Computed values

product complex of the vapor-phase ligand redistribution RuF₅ + Zn(C₂H₅)₂ → Ru(C₂H₅)F₄ + Zn(C₂H₅)F, quartet; ωB97X-V (remark: spin-contaminated); Zn–F distance (bond formed in the reaction): 1.78 Å; Zn-F MBO (bond formed on reaction): 0.82